Computed values

Compound & Case & Functional & Remark & Result \\
\hline
bare silicon (001) wafer surface, 2×1 reconstructed & reaction BCl3(g) → BCl2* + Cl* (dissociative adsorption; the two halves go to neighbouring atoms of two dimers in one row) at whichever two nearby dimer atoms give the lowest path (bare Si and bare Si), 2.36 nm² surface cell & RPBE//r²SCAN+rVV10 & not checked against measurements & energy of adsorption before reaction, with negative values for bound states -0.32 eV; E$_{rxn}$ at the most stable site found (product vs. separated reactants) -1.51 eV \\
α-quartz SiO2(0001) with 9.7 geminal silanols per nm² & etch step (*O)2Si(OH)2 + H2O(g) → (*O)Si(OH)3 + *OH (H2O breaking the Si-O back bond), 1.44 nm² cell & RPBE//r²SCAN+rVV10 & not checked against measurements & energy of adsorption before the reaction step (negative if bound) -0.22 eV; ΔE$_{rxn}$ (separated reactants → product) 0.65 eV; reaction energy ΔE = E(product) − E(separated reactants), most favorable site found 0.50 eV \\